First-principles data

formula  case  functional  restoring force on the SiH2F group at t = 13.3 fs [eV/Å]  restoring force on the SiH2F group at t = 26.8 fs [eV/Å]  restoring force on the SiH2F group at t = 41.8 fs [eV/Å]  restoring force on the SiH2F group at t = 61.3 fs [eV/Å]  restoring force on the SiH2F group at t = 91.3 fs [eV/Å]  restoring force on the SiH2F group at t = 139.3 fs [eV/Å]
H/Si(111) (initially one H atop each surface Si) with 3.5 × 10¹⁴ cm⁻² of added HF  recoil ejection of SiH2F from the surface, recoil: 4.737 eV to whole SiH2F, direction: outward normal, surface attachment: 1 Si-Si bond, depth of group's Si below highest atom: 0.64 Å, cell: 1.15 nm², temperature: 0 K, one trajectory  r²SCAN molecular dynamics  1.99  2.04  1.88  1.66  0.98  0.12